Relaxed structures from a DFT study of these cases:
- an O vacancy with 2 N in place of 2 O beside it near the interface of Al2O3 on GaN(0001)
- an O vacancy near the interface of Al2O3 on GaN(0001)

They can include metastable forms and reference structures, such as a clean host or a free molecule. Learned potentials proposed many of the starting structures, and made any amorphous part.

A periodic cell (Al52Ga75H4N77O76, charge +4, net moment 2 μB), relaxed in r2SCAN:
284
Lattice="11.4785 0 0 -0.4415 11.47 0 -0.3313 -0.3754 23.6772" pbc="T T T"
N 7.862 5.497 0.048
N 0.803 10.078 0.047
N 8.748 2.456 0.13
N 2.538 4.005 0.111
N 10.961 4.785 0.139
N 6.546 0.17 0.238
N 0.346 1.683 0.193
N 4.756 6.265 0.172
N 6.966 8.547 0.167
N 3.912 9.357 0.207
N 1.693 7.059 0.27
N 10.047 7.829 0.326
N 9.156 10.877 0.312
Ga 5.17 1.478 0.685
Ga 2.163 2.189 0.715
Ga 7.366 3.734 0.687
Ga 10.488 3.004 0.774
Ga 4.321 4.473 0.771
Ga 1.228 5.245 0.82
Ga 9.584 5.998 0.82
Ga 6.559 6.748 0.79
Ga 3.486 7.567 0.837
Ga 5.677 9.828 0.839
Ga 2.552 10.622 0.756
Ga 10.974 11.335 0.799
Ga 8.306 0.73 0.862
Ga 0.351 8.351 0.851
Ga 8.686 9.077 0.91
N 5.198 1.446 2.67
N 2.127 2.204 2.68
N 10.518 2.973 2.724
N 7.402 3.732 2.681
N 4.322 4.494 2.728
N 6.536 6.785 2.747
N 2.556 10.622 2.718
N 10.97 11.376 2.739
N 8.298 0.692 2.786
N 1.241 5.267 2.761
N 9.62 6.013 2.765
N 3.452 7.561 2.774
N 0.368 8.33 2.785
N 8.731 9.088 2.826
N 5.657 9.854 2.775
Ga 3.444 0.938 3.336
Ga 0.368 1.697 3.348
Ga 5.651 3.217 3.335
Ga 6.52 0.185 3.36
Ga 8.741 2.487 3.353
Ga 2.563 3.977 3.357
Ga 10.953 4.749 3.379
Ga 7.85 5.5 3.36
Ga 4.772 6.273 3.371
Ga 1.688 7.047 3.399
Ga 10.07 7.801 3.386
Ga 6.965 8.566 3.403
Ga 3.88 9.356 3.375
Ga 0.808 10.117 3.395
Ga 9.197 10.886 3.383
N 6.533 0.177 5.316
N 3.437 0.94 5.303
N 0.371 1.697 5.312
N 8.759 2.475 5.313
N 5.653 3.227 5.309
N 2.563 3.988 5.327
N 10.959 4.754 5.339
N 7.861 5.519 5.321
N 4.769 6.29 5.343
N 10.079 7.809 5.343
N 3.878 9.352 5.344
N 0.803 10.115 5.345
N 9.211 10.882 5.333
N 1.687 7.049 5.362
N 6.981 8.581 5.351
Ga 8.314 0.682 5.911
Ga 5.199 1.441 5.922
Ga 10.53 2.964 5.941
Ga 7.427 3.735 5.921
Ga 4.327 4.498 5.93
Ga 9.628 6.026 5.943
Ga 6.545 6.795 5.937
Ga 8.76 9.099 5.939
Ga 5.655 9.862 5.932
Ga -0.068 -0.075 5.968
Ga 2.122 2.208 5.953
Ga 1.242 5.26 5.954
Ga 3.45 7.568 5.958
Ga 0.359 8.335 5.954
Ga 2.558 10.638 5.953
N -0.045 -0.076 7.941
N 8.331 0.668 7.865
N 5.191 1.43 7.884
N 2.122 2.226 7.935
N 10.549 2.956 7.911
N 7.438 3.733 7.884
N 4.329 4.511 7.92
N 1.237 5.267 7.941
N 9.627 6.028 7.915
N 6.552 6.809 7.909
N 0.363 8.342 7.921
N 8.773 9.106 7.9
N 5.66 9.858 7.897
N 2.553 10.646 7.925
N 3.447 7.574 7.977
Ga 5.67 3.205 8.442
Ga 6.564 0.185 8.461
Ga 8.774 2.441 8.467
Ga 2.562 3.997 8.542
Ga 10.937 4.743 8.519
Ga 7.858 5.519 8.501
Ga 4.807 6.289 8.479
Ga 1.644 7.056 8.506
Ga 10.078 7.82 8.515
Ga 7.012 8.605 8.491
Ga 3.89 9.406 8.492
Ga 9.222 10.889 8.529
Ga 3.427 0.952 8.556
Ga 0.379 1.691 8.59
Ga 0.811 10.107 8.584
N 6.568 0.192 10.399
N 8.785 2.432 10.41
N 5.677 3.192 10.394
N 3.397 0.969 10.548
N 10.921 4.744 10.502
N 7.812 5.517 10.495
N 10.089 7.802 10.471
N 7.036 8.629 10.453
N 3.878 9.405 10.51
N 9.263 10.9 10.491
N 0.393 1.693 10.618
N 2.584 4.034 10.562
N 4.803 6.315 10.55
N 1.662 7.065 10.551
N 0.83 10.072 10.572
Ga 3.443 7.602 10.742
Ga 7.453 3.684 10.941
Ga 5.217 1.407 10.989
Ga 4.407 4.477 10.952
Ga 9.574 6.032 11.036
Ga 5.704 9.904 10.981
Ga 8.326 0.664 11.122
Ga 10.489 2.945 11.078
Ga 1.206 5.28 11.085
Ga 6.58 6.873 11.105
Ga 8.815 9.141 11.069
Ga -0.037 -0.113 11.22
Ga 2.128 2.272 11.242
Ga 0.327 8.319 11.199
Ga 2.542 10.662 11.227
H 8.35 0.611 12.66
O 7.453 3.252 12.78
O 4.853 4.242 12.839
O 5.477 9.976 12.823
O 5.195 1.371 12.867
O 0.833 5.345 12.94
O 9.382 6.262 12.928
O 6.718 7.356 12.933
O 10.391 2.997 13.042
O 9.096 9.095 12.951
O 1.851 2.749 13.149
O 0.095 8.106 13.134
O 2.645 10.927 13.124
O -0.173 10.999 13.067
Al 5.881 2.867 13.489
Al 8.357 7.663 13.643
Al -0.424 6.498 13.69
Al 4.354 11.085 13.75
Al 8.797 2.844 13.846
Al 0.365 3.788 13.774
Al 5.603 8.549 13.883
Al 10.688 9.543 13.924
Al 4.043 5.096 14.049
Al 1.675 -0.125 14.322
N 4.406 6.944 14.266
N 3.229 6.661 14.732
O 8.609 1.312 14.755
Al 2.519 2.579 14.795
O 10.816 5.046 14.789
O 4.421 9.428 14.931
O 7.07 8.561 14.999
O 5.496 0.407 15.139
O 9.619 7.344 15.074
O 0.415 0.989 15.186
O 6.364 2.898 15.19
O 3.758 3.849 15.195
O 8.64 3.912 15.203
O 0.757 9.865 15.221
O 9.537 10.293 15.207
O 2.972 0.964 15.282
Al 10.151 0.576 15.362
Al 9.126 5.56 15.357
O 1.097 3.443 15.487
Al 7.003 1.114 15.651
O 7.359 5.884 15.904
Al 8.109 9.697 16.01
Al 7.217 4.039 16.411
O 0.763 6.394 16.448
Al 0.019 4.837 16.465
Al 2.432 6.623 16.522
Al 6.829 7.45 16.463
Al 4.473 0.894 16.566
Al 4.114 9.226 16.624
O 7.268 11.076 16.603
Al 0.486 1.944 16.803
O 2.57 8.341 16.792
O 10.226 1.398 16.896
Al 4.205 4.004 16.948
Al 1.034 9.332 16.877
O 9.812 5.71 17.035
Al 9.853 7.511 17.121
O 8.221 8.314 17.14
O 6.183 1.478 17.25
O 5.322 7.955 17.265
O 3.766 2.379 17.389
O -0.597 8.896 17.418
O 5.81 4.459 17.485
O 3.146 5.327 17.466
O 3.97 10.782 17.457
O -0.111 3.509 17.617
O 8.428 3.766 17.797
Al 7.136 0.367 18.144
Al 9.508 2.435 18.121
O 1.434 1.356 18.152
O 1.579 9.916 18.508
Al 9.073 5.274 18.747
O 8.465 1.169 18.847
O 9.775 7.216 18.977
Al 5.045 7.656 19.081
Al 10.28 9.306 19.132
Al 3.358 2.343 19.16
Al 1.515 -0.004 19.281
O 2.126 3.692 19.343
O 3.73 8.796 19.348
O 8.669 10.098 19.329
O 5.88 10.759 19.254
O -0.644 11.009 19.329
Al 5.882 4.648 19.36
Al 2.865 5.358 19.435
O 4.607 6.002 19.444
O 1.613 6.669 19.375
Al 4.063 10.639 19.388
Al 0.29 3.448 19.476
O 3.384 0.597 19.616
O 10.54 2.169 19.571
O 10.684 4.938 19.556
Al 9.848 0.47 19.74
O 4.836 3.248 19.744
O 7.551 5.221 19.722
Al 1.922 8.473 19.655
Al -0.2 6.665 19.889
O 6.516 8.071 19.86
Al 7.108 9.674 19.886
O 0.115 8.521 20.101
O 1.57 -0.285 21.167
O 0.543 3.613 21.348
O 3.009 5.162 21.321
O 3.959 10.597 21.319
O 6.74 2.072 21.363
O 9.31 0.599 21.453
O 3.367 2.284 21.515
O 5.809 4.787 21.499
O 2.052 8.633 21.465
Al 5.259 2.918 21.628
O 8.96 3.854 21.6
O 10.796 6.337 21.607
O 7.232 9.734 21.64
Al 3.154 0.441 21.716
Al 7.62 5.135 21.705
O 8.029 6.926 21.728
O 4.841 7.648 21.713
O 10.015 9.256 21.752
Al 0.472 9.579 21.793
Al 8.354 2.122 21.926
Al 2.229 3.651 21.923
Al 10.605 4.522 21.938
Al 6.637 8.056 21.924
Al 4.469 5.905 21.997
Al 3.664 8.993 22.045
Al 9.626 7.533 22.189
Al 8.751 10.456 22.183
H -0.004 1.289 22.849
H 6.253 -0.233 22.894
H 1.358 6.711 22.927
N 3.103 0.509 23.662
N 5.26 2.867 23.652

A periodic cell (Al52Ga75H4N77O76, charge +2), relaxed in r2SCAN:
284
Lattice="11.4785 0 0 -0.4415 11.47 0 -0.3313 -0.3754 23.6772" pbc="T T T"
N 7.84 5.5 0.044
N 0.78 10.092 0.048
N 8.73 2.46 0.134
N 2.519 4.019 0.088
N 10.943 4.792 0.098
N 6.524 0.175 0.238
N 0.328 1.691 0.191
N 4.732 6.27 0.178
N 6.941 8.555 0.158
N 3.882 9.366 0.192
N 1.671 7.071 0.264
N 10.024 7.838 0.328
N 9.133 10.889 0.309
Ga 5.149 1.486 0.68
Ga 2.147 2.205 0.703
Ga 7.346 3.741 0.686
Ga 10.473 3.019 0.762
Ga 4.299 4.477 0.767
Ga 1.205 5.251 0.798
Ga 9.568 5.998 0.801
Ga 6.539 6.752 0.782
Ga 3.465 7.576 0.833
Ga 0.33 8.361 0.846
Ga 5.648 9.831 0.828
Ga 2.53 10.633 0.752
Ga 10.952 11.344 0.799
Ga 8.284 0.737 0.865
Ga 8.661 9.085 0.905
N 5.184 1.447 2.67
N 2.115 2.208 2.674
N 10.507 2.976 2.717
N 7.391 3.732 2.684
N 4.308 4.495 2.727
N 1.228 5.268 2.747
N 6.525 6.786 2.743
N 2.541 10.625 2.716
N 10.956 11.378 2.741
N 8.284 0.693 2.789
N 9.61 6.012 2.754
N 3.437 7.563 2.771
N 0.355 8.332 2.781
N 8.717 9.09 2.823
N 5.641 9.853 2.768
Ga 3.43 0.94 3.34
Ga 5.638 3.218 3.339
Ga 6.505 0.184 3.363
Ga 0.357 1.701 3.35
Ga 8.732 2.489 3.357
Ga 2.549 3.981 3.358
Ga 10.944 4.751 3.38
Ga 7.841 5.501 3.36
Ga 4.761 6.274 3.371
Ga 1.674 7.045 3.399
Ga 10.058 7.8 3.384
Ga 6.951 8.566 3.406
Ga 3.865 9.356 3.378
Ga 0.796 10.116 3.4
Ga 9.184 10.885 3.388
N 6.526 0.17 5.316
N 3.431 0.934 5.306
N 0.367 1.693 5.314
N 8.756 2.468 5.316
N 5.649 3.222 5.309
N 2.557 3.985 5.326
N 10.958 4.749 5.337
N 7.86 5.515 5.32
N 4.766 6.285 5.339
N 10.077 7.802 5.339
N 3.871 9.346 5.341
N 0.798 10.106 5.347
N 9.206 10.876 5.336
N 1.681 7.042 5.359
N 6.976 8.574 5.353
Ga 8.308 0.673 5.922
Ga 5.195 1.436 5.934
Ga 7.423 3.731 5.931
Ga 4.323 4.496 5.941
Ga 8.76 9.089 5.95
Ga 5.646 9.854 5.942
Ga -0.071 -0.083 5.979
Ga 2.119 2.206 5.967
Ga 10.527 2.961 5.954
Ga 1.238 5.256 5.974
Ga 9.628 6.02 5.956
Ga 6.542 6.785 5.952
Ga 3.444 7.56 5.97
Ga 0.356 8.325 5.973
Ga 2.554 10.629 5.968
N -0.04 -0.092 7.945
N 8.328 0.65 7.871
N 5.195 1.42 7.889
N 2.128 2.218 7.941
N 10.552 2.949 7.917
N 7.443 3.723 7.887
N 4.333 4.505 7.918
N 9.64 6.016 7.917
N 6.56 6.792 7.918
N 0.37 8.324 7.936
N 8.786 9.088 7.902
N 5.654 9.844 7.898
N 2.554 10.63 7.933
N 1.243 5.258 7.954
N 3.447 7.559 7.968
Ga 6.56 0.167 8.485
Ga 8.775 2.426 8.479
Ga 5.67 3.201 8.462
Ga 7.88 5.506 8.529
Ga 4.807 6.282 8.51
Ga 7.019 8.597 8.497
Ga 3.887 9.38 8.52
Ga 9.226 10.872 8.545
Ga 3.431 0.936 8.573
Ga 0.383 1.678 8.6
Ga 2.574 3.991 8.573
Ga 10.945 4.736 8.559
Ga 1.656 7.044 8.551
Ga 10.087 7.799 8.555
Ga 0.814 10.088 8.614
N 6.563 0.162 10.419
N 8.789 2.404 10.412
N 5.684 3.186 10.397
N 7.055 8.624 10.436
N 3.407 0.944 10.55
N 10.943 4.725 10.531
N 7.864 5.492 10.507
N 10.105 7.775 10.503
N 3.875 9.377 10.519
N 9.272 10.881 10.496
N 0.401 1.671 10.604
N 2.606 4.022 10.574
N 4.821 6.309 10.552
N 1.674 7.046 10.581
N 0.838 10.046 10.596
Ga 3.453 7.577 10.85
Ga 5.224 1.399 11.019
Ga 7.464 3.667 10.959
Ga 4.426 4.475 11.025
Ga 5.708 9.864 11.017
Ga 8.326 0.638 11.136
Ga 10.496 2.919 11.085
Ga 6.623 6.851 11.09
Ga 8.829 9.12 11.094
Ga -0.028 -0.13 11.238
Ga 2.14 2.252 11.239
Ga 1.23 5.262 11.152
Ga 9.615 6.011 11.163
Ga 0.335 8.29 11.272
Ga 2.553 10.643 11.261
H 8.343 0.555 12.67
O 7.484 3.214 12.781
O 4.959 4.309 12.847
O 5.438 9.827 12.839
O 5.197 1.4 12.87
O 6.824 7.328 12.86
O 10.402 2.926 13.026
O 0.875 5.299 12.985
O 9.476 6.256 13.024
O 9.162 9.096 12.957
O 1.842 2.664 13.111
O -0.161 11.007 13.08
O 0.153 8.109 13.19
O 2.654 10.907 13.152
Al 5.89 2.887 13.493
Al 8.422 7.656 13.662
Al 0.376 3.731 13.76
Al 4.359 10.923 13.823
Al 8.817 2.825 13.863
Al 5.592 8.364 13.944
Al -0.159 6.509 13.978
Al 10.71 9.547 13.96
Al 4.415 5.302 14.16
Al 1.671 -0.082 14.341
N 3.546 6.805 14.545
Al 2.638 2.647 14.71
O 8.609 1.287 14.759
O 10.792 4.886 14.782
N 5.201 6.752 14.918
O 7.157 8.574 14.9
O 4.444 9.426 14.959
O 5.478 0.412 15.124
O 3.863 3.885 15.114
O 9.676 7.341 15.135
O 0.394 0.977 15.216
O 6.383 2.886 15.194
O 8.625 3.888 15.21
O 0.749 9.894 15.239
O 2.963 1.014 15.277
O 9.533 10.285 15.262
Al 10.14 0.571 15.415
O 1.183 3.416 15.445
Al 9.196 5.52 15.366
Al 6.986 1.119 15.635
O 0.883 6.427 15.725
O 7.521 5.875 16.037
Al 8.055 9.657 16.003
Al 2.572 6.697 16.092
Al 6.543 7.342 16.25
Al 7.21 4.078 16.391
Al 0.166 4.899 16.376
Al 4.45 0.925 16.54
Al 4.069 9.228 16.634
O 7.258 11.08 16.592
Al 0.538 2.031 16.763
O 2.524 8.322 16.808
O 10.242 1.534 16.878
Al 4.149 4.09 16.869
Al 1.007 9.299 16.866
O 10.012 5.734 17.041
Al 9.685 7.522 17.094
O 8.07 8.285 17.122
O 6.154 1.469 17.249
O 3.014 5.402 17.333
O 3.757 2.443 17.352
O 5.307 8.101 17.358
O 10.859 8.81 17.421
O 5.771 4.477 17.459
O 3.915 10.809 17.457
O 0.078 3.635 17.602
O 8.432 3.82 17.795
Al 7.1 0.34 18.118
Al 9.429 2.444 18.119
O 1.434 1.417 18.172
O 1.527 9.929 18.499
Al 9.062 5.311 18.735
O 8.429 1.157 18.829
O 9.669 7.181 18.988
Al 3.347 2.369 19.102
Al 5.011 7.689 19.075
Al 10.261 9.336 19.083
Al 1.495 0.025 19.259
Al 5.845 4.657 19.308
Al 2.81 5.419 19.335
O 1.517 6.684 19.34
O 8.655 10.101 19.338
O 5.854 10.748 19.252
O -0.671 11.043 19.274
Al 0.298 3.467 19.429
O 2.151 3.73 19.356
O 4.559 6.014 19.378
O 3.676 8.811 19.401
Al 4.03 10.652 19.374
O 10.508 2.208 19.522
O 3.364 0.625 19.62
O 10.635 4.924 19.621
Al 1.865 8.481 19.631
Al 9.829 0.497 19.724
O 4.842 3.236 19.741
O 7.514 5.211 19.726
Al -0.273 6.682 19.879
O 6.459 8.069 19.932
Al 7.088 9.658 19.869
O 0.047 8.537 20.086
O 1.531 -0.263 21.154
O 0.531 3.594 21.324
O 2.964 5.216 21.298
O 3.922 10.614 21.322
O 9.304 0.621 21.443
O 6.716 2.063 21.385
O 3.365 2.305 21.539
O 5.765 4.801 21.508
O 1.99 8.642 21.454
Al 5.236 2.928 21.607
O 8.924 3.853 21.601
O 10.774 6.364 21.611
O 7.215 9.749 21.633
Al 3.129 0.465 21.698
Al 7.582 5.14 21.676
O 8.002 6.93 21.737
O 4.79 7.65 21.733
O 9.994 9.275 21.777
Al 0.432 9.597 21.787
Al 8.33 2.132 21.931
Al 2.219 3.681 21.881
Al 10.583 4.528 21.866
Al 6.599 8.064 21.902
Al 4.425 5.912 21.998
Al 3.614 8.999 22.016
Al 9.596 7.546 22.19
Al 8.726 10.474 22.175
H -0.019 1.297 22.847
H 6.233 -0.224 22.894
H 1.336 6.726 22.921
N 3.08 0.519 23.657
N 5.244 2.874 23.658

A periodic cell (Al52Ga75H4N77O76, charge -1, net moment 1 μB), relaxed in r2SCAN:
284
Lattice="11.4785 0 0 -0.4415 11.47 0 -0.3313 -0.3754 23.6772" pbc="T T T"
N 7.862 5.509 0.039
N 0.802 10.102 0.038
N 8.737 2.475 0.124
N 2.529 4.024 0.062
N 10.957 4.798 0.095
N 6.538 0.185 0.239
N 0.338 1.702 0.19
N 4.752 6.278 0.167
N 1.684 7.076 0.247
N 6.964 8.566 0.163
N 3.905 9.377 0.178
N 10.047 7.847 0.295
N 9.159 10.911 0.286
Ga 5.16 1.501 0.674
Ga 2.16 2.216 0.691
Ga 7.35 3.754 0.679
Ga 4.311 4.48 0.742
Ga 2.548 10.641 0.739
Ga 10.477 3.027 0.761
Ga 1.223 5.253 0.783
Ga 9.579 6.013 0.788
Ga 6.556 6.759 0.773
Ga 3.482 7.585 0.809
Ga 0.344 8.372 0.829
Ga 5.664 9.839 0.826
Ga 10.972 11.348 0.797
Ga 8.299 0.744 0.854
Ga 8.687 9.101 0.883
N 5.176 1.445 2.669
N 2.103 2.207 2.667
N 10.491 2.976 2.716
N 7.384 3.733 2.681
N 4.297 4.493 2.711
N 1.217 5.265 2.732
N 9.601 6.018 2.745
N 6.52 6.79 2.734
N 2.533 10.625 2.707
N 10.945 11.377 2.741
N 8.276 0.694 2.781
N 3.428 7.566 2.75
N 0.344 8.334 2.766
N 8.711 9.096 2.808
N 5.637 9.857 2.764
Ga 3.421 0.938 3.341
Ga 5.628 3.217 3.337
Ga 6.495 0.185 3.372
Ga 0.344 1.701 3.353
Ga 8.714 2.487 3.37
Ga 2.538 3.979 3.355
Ga 10.93 4.753 3.378
Ga 7.828 5.501 3.36
Ga 4.751 6.274 3.356
Ga 1.662 7.045 3.385
Ga 10.046 7.805 3.384
Ga 6.943 8.57 3.408
Ga 3.858 9.358 3.373
Ga 0.787 10.114 3.4
Ga 9.167 10.887 3.401
N 6.495 0.166 5.323
N 3.404 0.923 5.303
N 0.328 1.681 5.311
N 8.714 2.457 5.327
N 5.622 3.212 5.301
N 2.521 3.972 5.316
N 10.916 4.739 5.331
N 7.82 5.507 5.313
N 4.737 6.28 5.311
N 1.641 7.032 5.332
N 10.035 7.799 5.334
N 3.846 9.346 5.324
N 0.763 10.096 5.343
N 9.159 10.871 5.349
N 6.939 8.576 5.352
Ga 4.295 4.491 5.932
Ga 8.261 0.667 5.973
Ga 5.165 1.431 5.956
Ga 2.083 2.187 5.971
Ga 10.485 2.949 5.968
Ga 7.385 3.727 5.96
Ga 1.2 5.248 5.976
Ga 9.582 6.014 5.96
Ga 6.504 6.784 5.963
Ga 3.408 7.555 5.951
Ga 0.318 8.309 5.981
Ga 8.716 9.079 5.981
Ga 5.609 9.855 5.978
Ga 2.524 10.614 5.98
Ga 10.925 11.373 5.99
N 11.366 -0.12 7.942
N 8.249 0.641 7.927
N 5.147 1.419 7.903
N 2.069 2.174 7.932
N 10.484 2.922 7.921
N 7.387 3.718 7.912
N 4.291 4.495 7.879
N 1.179 5.235 7.938
N 9.561 6.001 7.904
N 6.5 6.794 7.909
N 3.39 7.552 7.894
N 0.306 8.293 7.928
N 8.717 9.068 7.929
N 5.593 9.854 7.927
N 2.503 10.6 7.928
Ga 8.71 2.422 8.545
Ga 5.607 3.202 8.507
Ga 2.539 3.961 8.526
Ga 4.725 6.293 8.514
Ga 6.472 0.168 8.594
Ga 3.394 0.901 8.587
Ga 0.313 1.645 8.617
Ga 10.857 4.723 8.555
Ga 7.803 5.512 8.579
Ga 1.639 7.034 8.562
Ga 10.023 7.764 8.582
Ga 6.935 8.591 8.551
Ga 3.824 9.326 8.571
Ga 0.753 10.06 8.61
Ga 9.156 10.852 8.586
N 5.605 3.2 10.434
N 4.723 6.311 10.445
N 3.363 0.888 10.544
N 8.716 2.405 10.479
N 2.569 3.957 10.48
N 10.807 4.707 10.503
N 7.76 5.509 10.546
N 1.628 6.996 10.519
N 10.007 7.724 10.521
N 6.93 8.626 10.486
N 3.798 9.325 10.51
N 9.17 10.847 10.528
N 6.433 0.2 10.556
N 0.306 1.603 10.605
N 0.755 9.995 10.566
Ga 7.375 3.679 11.04
Ga 4.353 4.525 11.038
Ga 1.163 5.187 10.961
Ga 10.454 2.905 11.144
Ga 6.448 6.838 11.137
Ga 8.719 9.069 11.114
Ga 5.565 9.863 11.136
Ga 8.244 0.63 11.2
Ga 5.091 1.486 11.192
Ga 2.08 2.191 11.154
Ga 3.395 7.534 11.223
Ga 0.28 8.206 11.226
Ga 2.489 10.568 11.222
Ga 9.502 5.994 11.291
Ga -0.557 11.238 11.292
H 8.294 0.552 12.733
O 0.873 4.988 12.742
O 4.965 4.726 12.816
O 7.369 3.243 12.853
O 6.467 7.362 12.914
O 8.98 8.902 12.931
O 5.197 9.9 12.944
O 4.703 1.952 13.004
O 1.876 2.469 12.972
O 10.437 2.936 13.085
O 8.998 6.084 13.141
O 0.129 7.825 13.083
O -0.319 10.668 13.081
O 2.491 10.801 13.104
Al 5.72 3.262 13.706
Al 8.085 7.598 13.72
Al 0.563 3.577 13.787
Al 8.798 2.859 13.885
Al 0.846 6.373 13.86
Al 4.081 10.942 14.033
Al 4.095 5.605 14.095
Al 5.332 8.396 14.051
Al 10.51 9.113 14.065
Al 1.053 10.99 14.282
Al 2.986 2.356 14.371
N 2.446 6.18 14.564
O 8.726 1.308 14.774
O 4.163 3.76 14.918
O -0.245 5.27 14.885
O 6.971 8.62 14.927
O 5.671 0.429 15
Al 9.387 5.716 14.951
O 9.642 7.626 15.08
O 4.205 9.477 15.071
O 0.521 0.703 15.231
O 3.26 0.739 15.155
O 6.658 2.953 15.228
O 8.974 4 15.155
N 4.923 6.82 15.238
O 0.676 9.481 15.186
O 9.444 10.252 15.182
O 1.492 3.065 15.27
Al 10.232 0.487 15.399
Al 7.123 1.14 15.605
O 7.546 5.945 15.591
Al 8.048 9.584 16.013
Al 3.186 6.717 16.113
Al 6.522 7.29 16.217
Al 7.479 4.232 16.255
Al 4.614 0.889 16.489
Al 0.735 2.075 16.605
O 7.343 11.057 16.622
Al 4.353 4.053 16.698
Al 0.002 5.338 16.664
O 10.422 1.611 16.773
Al 0.897 8.807 16.84
Al 4.084 9.258 16.779
O 9.726 5.785 16.943
O 0.376 7.04 16.936
O 2.674 8.212 16.898
Al 9.796 7.599 17.05
O 8.043 8.182 17.108
O 6.244 1.451 17.209
O 3.893 2.429 17.224
O 3.241 5.327 17.346
O 5.947 4.561 17.353
O 5.399 8.191 17.441
O 10.628 9.149 17.408
O 0.254 3.77 17.458
O 4.034 10.857 17.529
O 8.49 3.827 17.765
Al 9.54 2.477 17.997
Al 7.199 0.357 18.102
O 1.599 1.459 18.103
O 1.54 9.832 18.433
Al 9.078 5.386 18.665
O 8.549 1.201 18.754
Al 3.311 2.346 18.906
O 9.726 7.219 18.985
Al 1.588 -0.015 19.144
Al 5.095 7.732 19.116
Al 10.304 9.432 19.094
Al 5.91 4.658 19.177
Al 0.37 3.551 19.318
O 2.206 3.731 19.341
Al 2.934 5.401 19.273
O 5.951 10.84 19.311
O -0.588 11.131 19.321
O 10.608 2.284 19.423
O 4.67 6.048 19.401
O 1.655 6.677 19.436
Al 4.137 10.714 19.416
O 10.712 4.985 19.469
O 3.768 8.874 19.47
O 8.719 10.192 19.454
O 3.415 0.643 19.613
Al 1.942 8.484 19.614
Al 9.918 0.595 19.714
O 4.851 3.272 19.652
O 7.549 5.231 19.698
Al -0.198 6.715 19.808
Al 7.148 9.717 19.909
O 6.531 8.127 19.985
O 0.098 8.56 20.073
O 1.608 -0.271 21.136
O 0.563 3.649 21.279
O 3.05 5.189 21.287
O 9.367 0.695 21.438
O 6.741 2.093 21.354
O 3.997 10.663 21.356
Al 5.247 2.958 21.527
O 5.813 4.791 21.53
O 2.04 8.656 21.456
O 3.429 2.319 21.567
O 8.966 3.876 21.577
Al 7.61 5.154 21.632
O 10.802 6.354 21.559
Al 3.167 0.493 21.678
O 8.034 6.94 21.741
O 4.84 7.662 21.746
O 7.253 9.792 21.679
Al 2.258 3.686 21.831
O 10.044 9.292 21.776
Al 0.489 9.61 21.753
Al 8.349 2.167 21.919
Al 10.625 4.542 21.866
Al 6.645 8.093 21.909
Al 4.481 5.915 21.976
Al 3.663 9.023 21.992
Al 9.643 7.553 22.144
Al 8.788 10.516 22.139
H -0.015 1.304 22.846
H 6.241 -0.221 22.895
H 1.35 6.73 22.903
N 3.093 0.53 23.657
N 5.265 2.879 23.656
